First-principles data

formula	space group	system	theory	result
B2 MgRh	-	-	anisotropic Eliashberg theory in r2SCAN	superconducting temperature by anisotropic Eliashberg theory in r2SCAN, with any correction for spin-orbit coupling 0.0 K
PbPo	Fm$\bar{3}$m, cubic	(311) surface plane	r²SCAN	surface energy 0.3 J/m2
stannite CuZn$_{2}$InSe$_{4}$	-	-	AMSET without the carriers' screening of phonons (r2SCAN's bands fitted to HSE06's, with spin-orbit coupling)	mobility of holes at 600 K by AMSET 21 cm²/(V s); peak power factor with holes at 600 K by AMSET 18.3 μW/(cm K²); Seebeck coefficient with 10¹⁹ holes per cm³ at 600 K by AMSET 420 μV/K; peak figure of merit with holes at 600 K for an assumed lattice 0.61; mobility of holes at 600 K by AMSET along the second-best axis 22 cm²/(V s); rate at which polar phonons scatter holes in the pure crystal at 600 K 102.6 per ps
CdAlSbS	R3m, rhombohedral	temperature: 300, mass of: S, mass: 79.0	Boltzmann equation in r2SCAN+rVV10, with S's mass set to 79	mean lattice thermal conductivity at 300 K by the Boltzmann equation in r2SCAN, with one element's mass changed 7.87 W/(m K); lattice thermal conductivity in its best direction at 300 K by the Boltzmann equation in r2SCAN, with one element's mass changed 8.21 W/(m K); lattice thermal conductivity in its worst direction at 300 K by the Boltzmann equation in r2SCAN, with one element's mass changed 7.20 W/(m K); ratio of the best direction's lattice thermal conductivity to the worst's at 300 K by the Boltzmann equation in r2SCAN, with one element's mass changed 1.14; mean lattice thermal conductivity with one isotope of each element at 300 K by the Boltzmann equation in r2SCAN, with one element's mass changed 8.00 W/(m K); mean width of the phonons, as a share of their frequency, at 300 K by the Boltzmann equation in r2SCAN, with one element's mass changed 1.02 %
magnesium cobalt hydride Mg$_{2}$CoH$_{5}$	P4/nmm, tetragonal	-	r2SCAN+rVV10	volume 8 Å³/atom
Ta$_{6}$Mo$_{5}$Ir intermetallic	Immm, orthorhombic	-	Ziman's formula (on r2SCAN's electron-phonon coupling, with PBEsol's spin-orbit correction)	rise of the phonon-limited resistivity with temperature at 300 K in r2SCAN, with any correction for spin-orbit coupling 0.373 % per K
Ca$_{3}$Ga$_{2}$Ge$_{4}$O$_{14}$	C2, monoclinic	-	r²SCAN	volume 12 Å³/atom
CaSnTeO6	P312	-	r²SCAN	lattice thermal conductivity in its best direction at 300 K by the Boltzmann equation in r2SCAN 12.55 W/(m K)